Task: estimate the PBEsol ΔSCF on r²SCAN+rVV10 geometries result for a C atom (bonded to 3 H and N) of intact adsorbed MeNH2 on bare Ru(0001) (coverage 0.99 per nm²) (remark: its lab check passed, but had no case like this).
Answer: binding energy Eb of the carbon 1s level with respect to the Fermi energy after calibration to one experimental line 285.55 eV